In$_5$GaP$_3$As$_3$ (#8), neutral interstitial fluorine atom (F$_{\mathrm{i}}$), 36-atom host supercell by HSE => calculated largest gap near E$_F$ 0.934 eV, calculated energy gap between occupied and unoccupied states 0.000 eV
Hf$_5$Mn$_4$Ru (#123), (110) facet, thickness t = 4.4 Å by PBEsol+DMFT => maximum dynamically screened moment of a d shell in the paramagnetic state 2.662 μ_B, maximum instantaneous local moment of a d shell 3.073 μ_B
SnF$_3$ (#225) by HSE => atomic volume 20.9 Å3/atom
Mg$_3$WO$_6$ (#148) by r²SCAN => calculated largest gap near E$_F$ 3.760 eV, calculated energy gap between occupied and unoccupied states 3.760 eV
Sr$_2$PdAg, (110)-oriented slab, approximately 13 Å thick by DFT-LDA => work function φ 1.89 eV
LiCd2GaSe4 (I-42m) by GGA-PBEsol => second-order elastic constant C$_{33}$ 56.35 GPa, second-order elastic constant C$_{44}$ 23.92 GPa, highest phonon frequency at q = 0 for the cell used in the calculation 328.7 cm⁻¹, Poisson's ratio (Hill) 0.340, longitudinal sound velocity v$_l$ (polycrystalline) 3.629 km/s, polycrystalline transverse sound velocity 1.787 km/s
Zr$_3$N$_2$S (#194), neutral sulfur vacancy (V$_{\mathrm{S}}$), 48-atom host supercell by DFT-LDA => DOS near E$_F$ (about ±0.4 eV) 0.365 states/eV per atom
Hf$_3$Rh$_2$NiInAl$_2$ (#8), neutral aluminum-on-rhodium antisite defect (Al$_{\mathrm{Rh}}$), relative to the pure elements, supercell of 27 atoms by HSE (remark: doubtful: it includes the strain energy of another functional's geometry) => E$_{form}$ 1.85 eV
CoIn$_6$ (#123), neutral indium vacancy (V$_{\mathrm{In}}$) (site 3 of 3), 28-atom host supercell by r2SCAN+rVV10 => DOS near E$_F$ (about ±0.4 eV) 0.523 states/eV per atom
trigonal LiNbO$_3$, selenium at the oxygen position (Se$_{\mathrm{O}}$), substitution level 1/24 by DFT-LDA (remark: doubtful: it includes the strain energy of another functional's geometry) => substitution energy E$_{sub}$ 5.89 eV
C15 ZrMo$_2$, niobium at the zirconium position (Nb$_{\mathrm{Zr}}$), substitution level 1/8 by GGA-PBEsol => substitution energy E$_{sub}$ 0.67 eV
Y$_4$CuSn$_8$ (#25) by r2SCAN+rVV10+SOC (remark: doubtful) => DOS near E$_F$ (about ±0.4 eV) 0.344 states/eV per atom
Cd$_2$Zn$_4$S$_3$Se$_3$ (#6), indium at the zinc position (In$_{\mathrm{Zn}}$) (site 1 of 4), substitution level 1/8 by r²SCAN => cell length a 7.109 Å, cell length b 4.033 Å, unit-cell parameter c 9.978 Å, average distance from the dopant site to its 4 nearest neighbors 2.626 Å, atomic volume change ΔΩ/Ω$_0$ 3.837 %
PtPd$_9$Ag$_2$ (#123) by r2SCAN+SOC => DOS near E$_F$ (about ±0.4 eV) 1.210 states/eV per atom
TiSn3S8 (P3m1), P substituting for S (site 6 of 8), 1 in 24 by DD-r2SCANH => calculated energy gap between occupied and unoccupied states 0.000 eV
Ga$_4$Fe$_4$N (#139) by SevenNet-0 (machine-learned potential) => formation energy 0.02 eV atom⁻¹
ReCoSi (#189) by DFT-LDA => DOS near E$_F$ (about ±0.4 eV) 0.855 states/eV per atom
Hf$_2$PtS$_6$ (#164), neutral hafnium-on-platinum antisite defect (Hf$_{\mathrm{Pt}}$), relative to the pure elements, supercell of 36 atoms by HSE06+D3(BJ) (remark: doubtful: it includes the strain energy of another functional's geometry) => E$_{form}$ -3.34 eV
MgLaIr$_2$Ge$_2$ (#164), (10$\bar{1}$0) facet, thickness t = 11.2 Å by HSE => calculated energy gap 0.00 eV
HfZr$_2$TiO$_8$ (#12), neutral titanium-on-zirconium antisite defect (Ti$_{\mathrm{Zr}}$), relative to the pure elements, supercell of 36 atoms by AM05 (remark: doubtful: it includes the strain energy of another functional's geometry) => E$_{form}$ 1.01 eV
MgMn$_2$F$_6$ (#148) by MACE-MPA-0 (machine-learned potential) => incompressibility 43 GPa
MnPt$_2$Se$_6$, phosphorus at the selenium position (P$_{\mathrm{Se}}$) (next to 1 Mn and 2 Pt) in a sheet, substitution level 1/18 by GGA-PBEsol => substitution energy E$_{sub}$ 0.92 eV
Zn3STe2 (Imm2), (010) surface, 12.4 Å film by Stillinger-Weber (force field) => specific surface energy 0.77 J/m^2
Pd$_2$NiZn (#225), gold at the palladium position (Au$_{\mathrm{Pd}}$), substitution level 1/16 by r²SCAN (remark: doubtful: the cells may be in different spin or electronic states, so their differences needn't come from the stated change) => substitution energy E$_{sub}$ 0.26 eV
InCoTiSe3 (P21/m), neutral Co interstitial, 36-atom cell, from the pure elements by GGA-PBEsol => E$_{form}$ 0.56 eV
ScIrGa$_2$, (110)-oriented slab, about 8 Å thick, orientation given in the ordered crystal's axes, with yttrium in place of the outermost scandium by DFT-LDA => work function φ 3.29 eV
SnTiNb$_2$S$_8$ (#8) by HSE06+D3(BJ) => DOS near E$_F$ (about ±0.4 eV) 0.269 states/eV per atom
Mg$_2$CdZn$_2$Te$_5$ (#119), sodium at the magnesium position (Na$_{\mathrm{Mg}}$), substitution level 1/6 by r²SCAN => cell length a 4.457 Å, unit-cell parameter c 32.45 Å, average distance from the dopant site to its 4 nearest neighbors 2.969 Å, atomic volume change ΔΩ/Ω$_0$ 0.998 %
BaIr$_4$Si$_4$ (#87), aluminum at the silicon position (Al$_{\mathrm{Si}}$), substitution level 1/12 by rev-vdW-DF2 => DOS near E$_F$ (about ±0.4 eV) 0.287 states/eV per atom
Sc$_5$AlN$_6$ (#47), neutral scandium vacancy (V$_{\mathrm{Sc}}$) (site 1 of 3), 48-atom host supercell by HISS (remark: doubtful: the moment doesn't fit the electron count, so bands are partly filled on this k-mesh) => calculated largest gap near E$_F$ 1.266 eV, calculated energy gap between occupied and unoccupied states 0.000 eV, total magnetic moment per cell 2.25 μ_B, largest on-site spin moment 0.361 μ_B
Al$_4$Zr$_2$C$_5$ (#166), phosphorus at the carbon position (P$_{\mathrm{C}}$) (next to 5 Al), x_P = 5% by GGA-PBEsol => DOS near E$_F$ (about ±0.4 eV) 0.143 states/eV per atom
Rh$_2$Pd (#139), (100) facet, thickness t = 8.1 Å by BLYP => DOS near E$_F$ (about ±0.2 eV) 1.896 states/eV per atom